Calculations on C12H36AlCl3O6S6 [R-3, #148] with HSE06 yield a calculated smallest direct band-gap energy Eg,dir of 5.48 eV and a calculated band gap with SOC of 5.44 eV. Calculations on Ni6Ge2H [Fm-3m] with r2SCAN yield a nearest-neighbour Ni–H distance of 1.80 Å and a nearest-neighbour Ni–Ge distance of 2.52 Å. Calculations on C18H19BrO2 [P21] with r2SCAN+rVV10 yield a hole effective mass along b of 31 m₀. With HSE06, we obtain for HfO2 [Pmn21] a calculated band gap of 5.47 eV. Experimentally, HfO2 (phase not stated) has a band gap of 6.0 eV.